{"formula": "InGaZnO4 with an amorphous structure", "case": "O atom (bonded to 2 Ga and 1 Zn; 3.82 Å from the defect) at an O vacancy (charge +2; the missing O was bonded to 1 In, 1 Ga and 2 Zn; nearest metals Zn at 2.2 Å, Zn at 2.4 Å, In at 2.4 Å, Ga at 3.0 Å and In at 3.6 Å)", "xc": "r²SCAN", "remark": "such values missed their lab check; a learned potential made the glass; includes a lasting rearrangement of the glass", "¹⁷O quadrupole coupling constant (C_Q) [MHz]": 3.96, "asymmetry ηQ of the quadrupole coupling tensor": 0.28}